Simulation summary

1. the gas-phase abstraction RhH(PF3)4 + CH3 → Rh(PF3)4 + CH4: ωB97X-D3(BJ) Rh-H distance (reacting bond in the first reactant) 1.59 Å, Rh-H Mayer bond order (reacting bond in the first reactant) 0.77, Hirshfeld charge on the Rh in the first reactant -0.02 e
2. gas-phase transition structure for abstraction by O from RhH(CO)4, forming Rh(CO)4 and OH, triplet path: ωB97X-D3(BJ) Rh-H distance (breaking bond) 1.59 Å, Rh-H Mayer bond order (breaking bond) 0.72, O-H distance (forming bond) 1.95 Å, O-H Mayer bond order (forming bond) 0.07
3. the gas-phase protolysis RhH(PF3)4 + HCl → RhCl(PF3)4 + H2: ωB97X-D3(BJ) Rh-H distance (reacting bond in the first reactant) 1.59 Å, Rh-H Mayer bond order (reacting bond in the first reactant) 0.77, Hirshfeld charge on the Rh in the first reactant -0.02 e, H-Cl distance (reacting bond in the second reactant) 1.28 Å, H-Cl Mayer bond order (reacting bond in the second reactant) 0.99